| Formula | Symmetry | Theory | Magnetization M [μB/atom] |
|---|---|---|---|
| antifluorite K2PtCl6 | Fm-3m | HSEsol | 0.00 |
| rhombohedral Cs3AcBr6 | R-3c | r2SCAN+rVV10 | 0.00 |